LDA predicts that anatase TiO2 with 3 Sn for Ti in 8 formula units (one quasi-random cell, stress-free) (remark: the same calculation in r2SCAN+rVV10 missed its lab check; these methods wrongly put other TiO2 phases below rutile) has an energy relative to the rutile phase of 54.9 meV per formula unit. HSE06 on r²SCAN+rVV10 geometries predicts that an anatase cell of 8 TiO₂ units with lead replacing 1 of the titanium atoms and 2 H in the interstices (minimum-energy configuration among those examined, at zero applied stress) (remark: the same calculation in r2SCAN+rVV10 missed its lab check; these methods wrongly put other TiO2 phases below rutile) has an energy relative to the rutile phase of -117.5 meV per formula unit. HSE06 on r²SCAN+rVV10 geometries gives the alpha-PbO₂-type polymorph of TiO₂ with 1 lanthanum and 1 tantalum co-substituted for titanium in every 8 formula units (minimum-energy configuration among those examined, at zero applied stress) (remark: the same calculation in r2SCAN+rVV10 missed its lab check; the rutile cell is partly reconstructed; the α-PbO2-type cell is partly reconstructed; these methods wrongly put other TiO2 phases below rutile; the α-PbO2-type cell's phonons weren't tested) an energy relative to the rutile phase of -42.8 meV per formula unit. r²SCAN+rVV10 gives anatase-phase TiO₂ with 2 Sr substituted for Ti and 2 O atoms removed in a cell of 8 formula units (minimum-energy configuration among those examined, at zero applied stress) (remark: this method missed its lab check; the rutile cell is probably only metastable; the rutile cell is partly reconstructed; functionals give different forms of the rutile cell; the anatase cell is probably only metastable; the anatase cell is partly reconstructed; these methods wrongly put other TiO2 phases below rutile) an energy relative to the rutile phase of -66.5 meV per formula unit.